{"compound": "Sc₅Ni₄Rh", "space_group": "P4/mmm, No. 123", "method": "r2SCAN", "wavelength (dip in reflectance) [nm]": 510, "reflectance (dip in reflectance) [%]": 31}